crystal & symmetry & system & method & remark & ΔE$_f$ [eV] \\
\hline
ordered Sn$_{0.5}$Ge$_{0.5}$Si$_2$N$_4$ & I$\bar{4}$, tetragonal & neutral Sn vacancy ($\mathrm{V_{Sn}}$), 56-atom simulation cell, with respect to the elemental phases & AM05 & doubtful: it includes the strain energy of another functional's geometry & 7.84 \\
Ga6P5Sb & Cm & neutral Ga-on-P antisite (site 3 of 3), 36-atom cell, from the pure elements & SevenNet-l3i5 (machine-learned potential) & - & 0.88 \\
MgLaGa2Al & I-4m2 & neutral Al-on-Mg antisite, 25-atom cell, from the pure elements & PBEsol & - & -0.09 \\
ordered Mg$_{0.25}$Cd$_{0.5}$Hg$_{0.25}$Se & Pmm2, orthorhombic & neutral Cd antisite on the Hg site ($\mathrm{Cd_{Hg}}$), 32-atom simulation cell, with respect to the elemental phases & PBEsol & - & -0.75 \\
MgLa$_{12}$In$_3$ & P4/mmm, tetragonal & neutral La vacancy ($\mathrm{V_{La}}$) (site 1 of 5), 32-atom simulation cell, with respect to the elemental phases & r2SCAN & - & 0.84 \\
Mg$_2$Zn$_5$O$_7$ & Cm, monoclinic & neutral O vacancy ($\mathrm{V_{O}}$) (site 5 of 7), 28-atom simulation cell, with respect to the elemental phases & r2SCAN & - & 4.16 \\
AgInGa$_2$ & P4/mmm, tetragonal & neutral Ag antisite on the In site ($\mathrm{Ag_{In}}$), 32-atom simulation cell, with respect to the elemental phases & HSE06 & doubtful: it includes the strain energy of another functional's geometry & 0.02 \\
Y$_8$GaTe$_4$S$_3$ & R$\bar{3}$m, rhombohedral & neutral Y vacancy ($\mathrm{V_{Y}}$) (3-fold site), 32-atom simulation cell, with respect to the elemental phases & r2SCAN+SOC & doubtful: it includes the strain energy of another functional's geometry & 1.32 \\
ordered In$_{0.625}$Ga$_{0.375}$P$_{0.375}$As$_{0.625}$ & Pmm2, orthorhombic & neutral In vacancy ($\mathrm{V_{In}}$) (next to 3 As and 1 P), 32-atom simulation cell, with respect to the elemental phases & HSE06 & doubtful: it includes the strain energy of another functional's geometry & 4.38 \\
NbPd9Ag2 & P4/mmm & neutral Pd-on-Ag antisite, 24-atom cell, from the pure elements & TM & doubtful: it includes the strain energy of another functional's geometry & -0.01 \\
Mn$_2$FeGa & P4/mmm, tetragonal & neutral H interstitial ($\mathrm{H_{i}}$), 32-atom simulation cell, with respect to the elemental phases & r2SCAN & doubtful: it relaxed to a cell whose proportions differ from the given one's by over 8% & -0.33 \\
YScN2 & C2/m & neutral Sc interstitial, 32-atom cell, from the pure elements & HSE06 & doubtful: it includes the strain energy of another functional's geometry & 5.76 \\